At the r2SCAN+U level, Cu15Mg8NiO32 (space group No. 12) shows an average volume per atom of 11.0 Å³ per atom.
At the vdW-DF3-opt2 level, CTh2 (space group No. 166) shows a calculated band gap Eg of 0.00 eV.
At the DFT (r2SCAN) level, the AlFe14Mn (1 1 1) surface (space group No. 65) shows an E_surf of 2.37 J m⁻².
According to DFT (r2SCAN), YUPd6 (space group P4/mmm) has an E_form of -0.80 eV/atom.
At the DFT (r2SCAN) level, the (112) surface of Mn2FeAl (space group Imm2) shows a r²SCAN adsorption energy of O of -1.26 eV, a r²SCAN adsorption energy of N of -0.94 eV and a r²SCAN adsorption energy difference ΔE_N* − ΔE_O* of 0.318 eV.
According to DFT (r2SCAN), the (130) surface of V3Si2O8 (space group Cmce) (remark: may be polar) has an E_surf of 1.66 J m⁻².
According to the study of a defect (r2SCAN, along one configuration coordinate), Ru on the vanadium site in Bi24O41V2 (space group No. 16) has a full width at half maximum of the defect emission at room temperature of 0.53 eV and a Huang-Rhys factor of the defect of 11.3.
According to PET-MAD, on structures that it relaxed and DFT didn't, the InRu4Zr3 (11-20) surface (space group No. 166) (remark: on (11−20), with the saddle 0.68 eV below the gas) has an Ea(H2O(g) dissociative adsorption, MLIP//MLIP) of 0.00 eV.
At the r2SCAN+rVV10 level, Cu2S2SiTe (space group No. 44) shows a net magnetic moment μ of 0.00 μ_B/atom.
According to DFT (r2SCAN), the (110) surface of W3Si4 (space group I4/mmm) has an E_surf of 2.39 J m⁻².
At the DFT (r2SCAN) level, the Ag2CdLa (3 3 1) surface (space group No. 225) shows an E_surf of 0.88 J m⁻².
At the r2SCAN+rVV10 level, Ag9La11Ni4 (space group No. 65) shows a theoretical density of 7.74 g/cm^3, a decomposition energy ΔEd (compound minus competing phases) of 6 meV atom⁻¹, a cohesive energy of 4.21 eV/atom and an electronic density of states at the Fermi level N(EF) of 0.82 per eV per atom.
According to DFT (r2SCAN), the O24Pb8Ti3Zr5 (1 0 1) surface (space group No. 6) has an E_surf of 1.04 J m⁻².
At the hybrid DFT (HSE06) level, As4HgSn2Zn (space group No. 82) shows a calculated smallest direct band-gap energy Eg,dir of 0.09 eV and a calculated electronic band gap Eg with SOC included of 0.00 eV.
According to DFT (r2SCAN), B2CoRu2 (space group No. 127) has a net magnetic moment μ of 0.00 μ_B/atom.
According to r2SCAN+rVV10, As2BiS4 (space group No. 1) has a bulk modulus B0 of 24 GPa.
At the DFT (r2SCAN) level, the Fe2Sc (2 1 0) surface (space group No. 227) shows a vacuum work function of 3.59 eV.
At the DFT (PBEsol) level, Co2Ge2Ni (space group No. 51) shows an elastic shear modulus of 94 GPa and an elastic modulus of 245 GPa.
According to DFT (r2SCAN), a neutral vacant Ga site in GaLaSe2 (space group No. 6) has a total magnetic moment change ΔM upon vacancy formation of 0.00 μB.
At the r2SCAN+rVV10 level, In8S3Se12 (space group No. 15) shows a net magnetic moment μ of 0.00 μ_B/atom.
At the DFT (r2SCAN) level, the AlCaMg (0 1 0) surface (space group No. 74) shows a vacuum work function of 3.85 eV.
At the r2SCAN+rVV10 level, BCaO4Y (space group No. 62) shows an average volume per atom of 12.7 Å³ per atom.
At the DFT (r2SCAN) level, ZnSn2As3 (space group Cc) shows an average volume per atom of 27.4 Å³ per atom.
At the DFT (r2SCAN) level, CrW8 (space group No. 139) shows a bulk modulus B0 of 312 GPa.